With r²SCAN, we obtain for (111) cleavage through a layer of substitutional Sn on Si sites in cobalt disilicide [Fm-3m, No. 225] (fluorite-type structure, 2.05 Sn per nm² or 1 per 4 primitive cells of the plane, neutral cell, cut between atomic planes 1.53 Å apart, with Si outermost on both sides) (remark: not checked against measurements) a change in the relaxed work of separation per Sn atom (its segregation energy from the crystal to the new surface, negative if it embrittles) of -1.84 eV, a relative change in the relaxed work of separation (from the pure crystal's) of -18.0 % and a relaxed work of separation (both faces together) of 2.75 J/m².
With HSE06 on r²SCAN geometries, we obtain for an extra Sn atom in amorphous La2O3 (charge +1, Fermi level at mid-gap, mean over cells' lowest sites) (remark: not checked against measurements; a learned potential made the glass; charge or spin leaves the guest in some cells; the glass settled further in some cells; this method may prefer other sites) a solution energy (against a free Sn atom) of -2.41 eV.
Calculations on the complex formed by magnesium on a lattice site and tin on a lattice site (Mg_{C}–Sn_{C}) in carbon [Fd-3m, No. 227] (charge -2, atom: Sn with 6 C at 1.98 to 2.35 Å and 1 Mg at 2.29 Å, part of the defect) with PBEsol ΔSCF on r²SCAN geometries (remark: such values missed their lab check, which had only other elements; one k-point can split like atoms by about 0.3 eV) yield a core-level Sn 3d binding-energy shift (relative to Sn on C's site at charge 0) of -2.21 eV.
With r²SCAN+rVV10, we obtain for single Sc atom on free-standing ML 1H-MoTe2 with one empty Te column (remark: not checked against measurements; a trap on the path costs more to leave; leaving the opening costs more) a barrier to pass through the sheet from where it lands of 0.84 eV.
With BEEF-vdW on rev-vdW-DF2 geometries, we obtain for an ordered monolayer of the phosphonic acid C18H39O3P (R-PO(OH)2 → RPO3H* + ½ H2, R = octadecyl) on bare Ru(0001) (remark: this kind of calculation missed its lab check) a packing density with the lowest energy per molecule (out of 3.17, 3.97 and 4.54) of 3.97 molecules/nm².
Calculations on an O atom (bonded to 3 Ga; 2.04 Å from the defect) at an O vacancy (charge +2; the missing O was bonded to 3 Ga; nearest metals Ga at 2.1 Å, Ga at 2.4 Å, Ga at 3.0 Å, Ga at 3.1 Å and Ga at 3.6 Å) in amorphous indium gallium oxide with an atomic In:Ga ratio of 1:5 with LAK on r²SCAN geometries (remark: such values missed their lab check; a learned potential made the glass; includes a lasting rearrangement of the glass) yield a quadrupole coupling C_Q of ¹⁷O of 6.03 MHz.
Calculations on diffusion of the pair of substitutional Si and a vacancy on Ta sites along the Σ7 (21-30) twin boundary in WC-type TaN with GGA-PBEsol (remark: not checked against measurements; not relaxed in its magnetic state) yield a migration barrier in the easiest direction minus the bulk's of -0.09 eV and a migration barrier in the easiest direction minus the bulk's, plus the segregation energy of -1.59 eV.
Calculations on an In atom (bonded to 6 O; 3.36 Å from the defect) at an O vacancy holding two H (charge 0; as two H on metals; the missing O was bonded to 3 In and 1 Zn; nearest metals In at 2.2 Å, Zn at 2.2 Å, In at 2.3 Å, In at 2.5 Å and Ga at 3.2 Å) in amorphous In-Ga-Zn oxide (In:Ga:Zn = 4:1:1) with LAK on r²SCAN geometries (remark: such values missed their lab check, which had only other elements; a learned potential made the glass) yield a quadrupole coupling C_Q of ¹¹⁵In of 234 MHz.
With HSE06-D3(BJ)//r²SCAN+rVV10, we obtain for the etch step (*Si)(*SiH)2SiBr + HBr(g) → (*SiH)2SiBr2 + *SiH (HBr breaking the Si-Si back bond) on Si(110) surface with each topmost Si atom bonded to one H atom (1.25 nm² cell) (remark: not checked against measurements) an adsorption energy before reaction (negative if bound) of -0.27 eV and a reaction energy (from the separated reactants to the product) of -0.38 eV.
With r²SCAN ΔSCF on r²SCAN+rVV10 geometries, we obtain for a W atom (in ClO2W; bonded to 2 O and Cl, and to Cu of the surface) of reacted WO2Cl2 (split into ClO2W (on Cu) and Cl (on Cu)) on adsorbate-free Cu(111) (coverage 1.14 per nm²) (remark: its lab check passed, but had no case like this; its calibration, in a metal, may not carry over; other products may be lower; less sure for a transition metal in a compound) a core-level W 4f7/2 binding energy (from the Fermi level, calibrated to one measured line) of 32.99 eV.
With r²SCAN on HSE06 geometries, we obtain for technetium incorporated on the magnesium sublattice (Tc_{Mg}) in periclase (magnesium monoxide) (charge +1, spin 1, about D4h symmetry, nucleus: O with 1 Tc at 2.12 Å and 5 Mg at 2.12 Å, 2.12 Å from the atom with the most spin, mean of 4 alike) a quadrupole coupling eQVzz/h of ¹⁷O of -2.83 MHz and a net spin on the atom (in its Voronoi cell) of 0.036 electrons.
Calculations on dissolved Ta in NiSi2 [Fm-3m] (rich limits set by the pure elements or spontaneous vacancies, ignoring other compounds) with r²SCAN (remark: not checked against measurements; this route is in doubt) yield an equilibrium activation energy of diffusion as an interstitial, from its most stable site (Ni-rich) of 5.42 eV and an equilibrium activation energy of diffusion as an interstitial, from its most stable site (Si-rich) of 5.37 eV.
Calculations on Cr at the bcc Mo Σ3(110) twist grain boundary (one solute atom per 0.84 nm²) with GGA-PBEsol (remark: the same calculation in r2SCAN missed its lab check) yield a segregation energy from a substitutional site in bulk Mo (negative if bound) (most stable site) of -0.05 eV.
With RPBE//rev-vdW-DF2, we obtain for O loss from MoOCl4* to give MoCl4* and O* on the Si-terminated (110) facet of Mo3Si already carrying 5.2 I adatoms per nm² (1.35 nm² cell) (remark: the layer rearranges into a higher form than its reference, and a lower one may exist; it binds differently on the clean surface) an energy of the transition state less that on the clean surface, both relative to the gas of 2.77 eV.
Calculations on the aqueous conversion of [Pb(C4H3O6)(H2O)]⁻ (distorted seesaw, singlet, ligand bound by 1 alcohol O, 1 alcohol OH and 1 carboxyl O, protonated at coordinated alcohol O) to [Pb(C4H3O6)]⁻ (trigonal pyramidal, singlet, ligand bound by 1 alcohol O and 2 carboxyl O, protonated at alcohol O) (balanced by liquid water; ligand, in any protonation state: L-tartrate) with PBE0-D3(BJ)/SMD//B3LYP-D4 with no outer waters (remark: not checked against measurements) yield a standard Gibbs energy change at 25 °C of -13.4 kJ/mol.
With r²SCAN on HSE06 geometries, we obtain for beryllium incorporated on the zirconium sublattice (Be_{Zr}) in monoclinic zirconium oxide [P21/c, No. 14] (charge -1, spin 1/2, about C1 symmetry, nucleus: O with 3 Zr at 2.06 to 2.12 Å, 2.86 Å from the atom with the most spin) (remark: this charge is never the stable one; in a test radical the isotropic part was over 25% off the all-electron value) an isotropic ¹⁷O hyperfine coupling a of -4.75 MHz and an axial ¹⁷O hyperfine coupling b (A∥ = a + 2b) of -3.07 MHz.
With RPBE//rev-vdW-DF2, we obtain for SiH3Cl* → SiH2Cl* + H* on tetragonal WSi2(112), Si-terminated, 4.8 CH3 nm⁻² precoverage (1.24 nm² cell) (remark: the surface itself rearranges; the layer rearranges into a higher form than its reference, and a lower one may exist) a reverse activation barrier from the separately adsorbed products of 1.30 eV and an energy of the transition state relative to the gas-phase reactant of 2.13 eV.
With r²SCAN, we obtain for F on O's site next to Ge on La's site in hexagonal La2O3 [P-3m1] (in its lowest form at each charge) (remark: not checked against measurements) a lowest principal value of the elastic dipole (positive if it expands the crystal) (charge 0) of -0.1 eV, a middle principal value of the elastic dipole (positive if it expands the crystal) (charge 0) of 0.8 eV and a highest principal value of the elastic dipole (positive if it expands the crystal) (charge 0) of 5.0 eV.
Calculations on Ir(acac)3* → Ir(acac)2* + acac* on Al-precovered Ir(111) (11.2 Al/nm²) (1.61 nm² cell, acac: acetylacetonate) with optB88-vdW//rev-vdW-DF2 (remark: the same calculation in rev-vdW-DF2 missed its lab check on clean surfaces' barriers; the surface itself rearranges; the layer rearranges into a higher form than its reference, and a lower one may exist; the search may have missed a lower arrangement of the layer; DFT didn't follow the whole path) yield an activation barrier from the adsorbed reactant of 0.41 eV and an energy of the transition state relative to the gas-phase reactant of -3.44 eV.
Calculations on cubic BN (F-43m) with Zn on 6.25% of the B sites (5.3×10²¹ cm⁻³) (periodic array of neutral dopants, at the undoped r2SCAN lattice, no spin-orbit coupling) with TASK on r²SCAN geometries (remark: not checked against measurements; its carriers are neither clearly free nor bound; the valence band edge is ill-defined) yield a theoretical mean energy of the impurity band in the gap (above the valence band edge) of 0.13 eV, a theoretical bottom of the impurity band in the gap (above the valence band edge) of -0.24 eV, a theoretical top of the impurity band in the gap (above the valence band edge) of 0.52 eV, a filling of the impurity band in the gap of 60 %, a share on Zn of the impurity band in the gap of 18 % and a share on Zn's neighbors of the impurity band in the gap of 41 %.
Calculations on the O atom (of those within 4 Å) whose 1s level changes most at an O vacancy holding one H (charge -1; with two electrons trapped on metals) in amorphous InGaZnO_x (In/Ga/Zn molar ratio 10/1/1) with LAK ΔSCF on r²SCAN geometries (remark: not checked against measurements; a learned potential made the glass; without the cell's charged background, about 0.2 eV higher per unit of positive charge; most sites may ionize in a larger cell; some sites aren't minima in HSE06; some sites include a lasting rearrangement of the glass; most sites are probably less stable than at charge +1) yield a core-level O 1s binding-energy shift (relative to its element's mean in the defect-free film, mean over 23 sites) of -0.15 eV, a core-level O 1s binding-energy shift (relative to its element's mean in the defect-free film, lowest of 23 sites) of -0.80 eV, a core-level O 1s binding-energy shift (relative to its element's mean in the defect-free film, highest of 23 sites) of 0.54 eV, a core-level O 1s binding-energy shift (relative to its element's mean in the defect-free film, mean over the 4 sites where it's bonded to 2 In and 1 Ga) of -0.02 eV, a core-level O 1s binding-energy shift (relative to its element's mean in the defect-free film, mean over the 4 sites where it's bonded to 2 In and 1 Zn) of -0.54 eV and a core-level O 1s binding-energy shift (relative to its element's mean in the defect-free film, mean over the 4 sites where it's bonded to 3 In) of -0.25 eV.
Calculations on the recoil ejection of Cl from the surface of Si0.5Ge0.5(100)-(2×1) with one H on each dimer atom, then H replaced by Cl at 1.6 per nm² (kick along the outward normal to the Cl atom, which has 1 Cl-Si bond to the surface and is outermost, 1.22 nm² cell at 0 K) with r²SCAN molecular dynamics (remark: not checked against measurements) yield an outward kinetic energy left to the Cl once it has escaped (estimated after a recoil of 4.993 eV) of 0.15 eV and an outward kinetic energy left to the Cl once it has escaped (estimated after a recoil of 6.125 eV) of 1.49 eV.
Calculations on a Ga atom (bonded to 4 O; 3.95 Å from the defect) at an O vacancy (charge 0; the missing O was bonded to 2 In and 2 Ga; nearest metals Ga at 1.5 Å, In at 1.8 Å, In at 2.2 Å, Ga at 2.5 Å and Ga at 3.7 Å) in amorphous indium gallium oxide with an atomic In:Ga ratio of 1:2 with LAK on r²SCAN geometries (remark: such values missed their lab check; a learned potential made the glass; the sign means little, as η is near 1) yield a quadrupole coupling C_Q of ⁷¹Ga of 24.3 MHz.
Calculations on SiHCl3 on the Si-terminated tetragonal MoSi2(112) surface at an initial Cl coverage of 8.1 atoms/nm² (1.24 nm² cell) with rev-vdW-DF2 (remark: the surface itself rearranges; the layer has a lower arrangement that the search missed; may include a further rebuilding of the surface) yield a longest Cl-Si bond length within the adsorbate of 2.05 Å and a Si-H bond length within the adsorbate of 1.48 Å.
Calculations on the complex formed by nitrogen incorporated on the oxygen sublattice and a hydrogen interstitial (N_{O}–H_{i}) in cubic yttrium(III) oxide [Ia-3, No. 206] (charge +1, spin 1/2, about C1 symmetry, nucleus: Y with 5 O at 2.19 to 2.29 Å, 1 H at 2.43 Å and 1 N at 2.44 Å, 2.44 Å from the atom with the most spin) with r²SCAN on HSE06 geometries (remark: this charge is never the stable one) yield a net spin on the atom (in its Voronoi cell) of 0.024 electrons.
With r²SCAN+rVV10//rev-vdW-DF2, we obtain for solid C12H27S3Sb (SMILES CC(C)(C)[S][Sb]([S]C(C)(C)C)[S]C(C)(C)C) (molecular crystal, space group P63, 2 formula units per primitive cell, an ordered model of a disordered crystal) (remark: the same calculation in rev-vdW-DF2 missed its lab check on differences between like compounds; melting and decomposition are ignored) a log10 of the vapor pressure in Pa (25 °C) of -3.4, a log10 of the vapor pressure in Pa (100 °C) of 0.8, a log10 of the vapor pressure in Pa (150 °C) of 2.8, a log10 of the vapor pressure in Pa (200 °C) of 4.3 and a sublimation temperature at a vapor pressure of 1 Torr of 405 K.
Calculations on Si/Ti-terminated Ti5Si3(0001) with adsorbed SiF3N(CH3)2 with RPBE//rev-vdW-DF2 (remark: the same calculation in rev-vdW-DF2 missed its lab check; the program warned about an electronic state) yield an adsorption energy (negative if bound) of -0.68 eV and a formation energy (against CH4(g), NH3(g), SiH4(g), HF(g) and H2(g)) of -2.32 eV.
With HSE06 on r²SCAN geometries, we obtain for an In atom (bonded to 5 O; 3.69 Å from the defect) at interstitial H (charge -1; as H on metal; nearest metals In at 1.8 Å, In at 1.9 Å, In at 2.9 Å, In at 3.2 Å and In at 3.3 Å) in amorphous In-Ga oxide (In:Ga = 3:1) (remark: such values missed their lab check, which had only other elements; a learned potential made the glass; usually not the lowest form at this charge) a quadrupole coupling C_Q of ¹¹⁵In of 271 MHz.
With HISS, we obtain for interstitial-type O defect near the boundary of non-crystalline Al2O3 on non-crystalline SiO2 (2.0 Å into the amorphous Al2O3 from interface 1, bonded to 3 Al at charge +2, bonded to 4 Al at charge -2) (remark: one site in one model; a metastable level in HSE06; includes a wider rearrangement of the stack; the defect moves or rebonds away from this site; not converged with the cell's size; the same calculation in HSE06 missed its lab check) a transition level above valence band of amorphous Al2O3 (+1/0) of 1.79 eV and a transition level above valence band of amorphous Al2O3 (0/-1) of 2.49 eV.
With r²SCAN, we obtain for iron incorporated on the silicon sublattice (Fe_{Si}) in disilicon dinitride oxide [Cmc21, No. 36] (net spin 3 μB at charge +1 and 4 μB at charge 0) (remark: the spin is unsure; this method missed its lab check) a transition level above valence band (+1/0) of 0.13 eV and a transition level below conduction band (+1/0) of 5.50 eV.
Calculations on carbon incorporated on the oxygen sublattice (C_{O}) in rutile tin(IV) oxide (charge +3, spin 1/2, about C1 symmetry, nucleus: O with 3 Sn at 2.04 to 2.06 Å, 2.67 Å from the atom with the most spin) with HSE (remark: this charge is never the stable one; a lower, rearranged state exists) yield a principal ¹⁷O hyperfine value (smallest in size) of -11.2 MHz, a principal ¹⁷O hyperfine value (middle in size) of -11.8 MHz, a principal ¹⁷O hyperfine value (largest in size) of -36.9 MHz and a core-polarization part of the isotropic ¹⁷O hyperfine coupling of 6.58 MHz.
Calculations on HF* → F* + H* on F-precovered Rh(111) (11.9 F atoms/nm²) (1.01 nm² cell) with optB88-vdW//rev-vdW-DF2 (remark: the same calculation in rev-vdW-DF2 missed its lab check on clean surfaces' barriers; the barrier may be too high, as the path starts above the reactants' lowest state; a lower path, on which other bonds change too, may exist; only an estimate, as no saddle converged; it binds differently on the clean surface) yield an energy of the transition state less that on the clean surface, both relative to the gas of 1.57 eV.